formula & space group & system & theory & remark & result \\
\hline
Ga$_{2}$SeS & - & 2D slab & r²SCAN & doubtful & IP 5.73 eV \\
Heusler Co$_{2}$FeGe & Fm$\bar{3}$m & - & r²SCAN & doubtful & density of electronic states g(E) within roughly 0.2 eV on either side of the Fermi level 0.155 states/eV per atom; degree of spin polarisation around E$_{F}$ 93.06 % \\
Al$_{2}$InSc$_{2}$N$_{5}$ & R$\bar{3}$m & - & PET-MAD-S 1.6 (machine-learned potential) & - & min. optical phonon freq. at Γ (imag. as negative) 105.3 cm^-1 \\
NbZrSr$_{2}$O$_{6}$ & P4/mmm & - & SevenNet-l3i5 (machine-learned potential) & - & volume per atom 14.2 Å3/atom \\
CuCo$_{3}$ & I4/mmm & (110) in-plane biaxial strain of -1.6% & MEAM (force field) & - & elastic strain energy 6.203 meV atom⁻¹; mean biaxial stress (tension positive) -5.528 GPa \\
MgH$_{4}$As$_{2}$O$_{8}$ & P$\bar{1}$ & - & GGA-PBE & - & formation energy from the elements -1.34 eV/atom \\
Cr$_{2}$WMoBa$_{4}$O$_{12}$ & I4/mmm & - & MACE-MPA-0 (machine-learned potential) & not the ground state & min. optical phonon freq. at Γ (imag. as negative) 82.30 cm^-1 \\
ZrHf$_{3}$N$_{4}$ & C2/m & +2% axial strain in the [001] direction & GGA-PBEsol & - & computed bandgap energy 0.00 eV \\